Ni substituting for Cu at the Σ5 (310)[001] symmetric tilt grain boundary in θ-CuAl2, solute concentration per unit boundary area: 1.1 nm⁻²; r²SCAN (remark: not checked against measurements; may include another fault beside the boundary); segregation energy from the same sort of site in bulk CuAl2 (negative if bound) (most stable site) -0.05 eV
gas-phase dissociation NbCl4(SMe) → NbCl4 + SMe; CCSD(T)//ωB97X-D3(BJ) (remark: not checked against measurements; some of this molecule's thresholds have a large triples correction); bond dissociation energy at 0 K 2.16 eV
hexagonal cobalt in P63/mmc, #194, freestanding (10-10) thin film (t = 1.7 nm), conduction along [1-210] at 300 K, 16 layers of atoms, each face ending in Co and cut 0.71 Å above the layer beneath; RPBE on rescaled PBEsol geometries (remark: not checked against measurements); ballistic conductance per width (Fermi level shifted by -0.2 eV) 23.8 G₀/nm; ballistic conductance per width (Fermi level shifted by -0.1 eV) 24.5 G₀/nm; ballistic conductance per width (Fermi level shifted by +0.1 eV) 25.2 G₀/nm; ballistic conductance per width (Fermi level shifted by +0.2 eV) 25.7 G₀/nm
Os-doped 2H-WS2 (P63/mmc) with 4.17% of W sites substituted (7.7×10²⁰ cm⁻³), bulk van der Waals crystal, ordered neutral dopants, lattice fixed at undoped-host r2SCAN+rVV10 values, mm2 (C2v) site, without spin-orbit coupling; TASK on r²SCAN+rVV10 geometries (remark: not checked against measurements); calculated mean energy of the lowest impurity band in the gap (above the valence band edge) 0.49 eV; calculated bottom of the lowest impurity band in the gap (above the valence band edge) 0.36 eV; calculated top of the lowest impurity band in the gap (above the valence band edge) 0.56 eV; filling of the lowest impurity band in the gap 100 %; share on Os of the lowest impurity band in the gap 25 %; share on Os's neighbors of the lowest impurity band in the gap 12 %